Calculated properties

Q: What does PBEsol ΔSCF on r2SCAN+rVV10 geometries give for an F atom (bonded to Zr; accepting an H bond from O; one of 3 alike) of intact adsorbed ZrF4 on hydroxyl-terminated α-Al2O3(0001) at a bridging OH coverage of 15.3 nm⁻² (0.73 nm⁻² coverage) (remark: its lab check passed, but had no case like this)?
A: The EB(F 1s) (adsorbate-free surface E_vac = 0, calibrated to one experimental line) is 688.36 eV.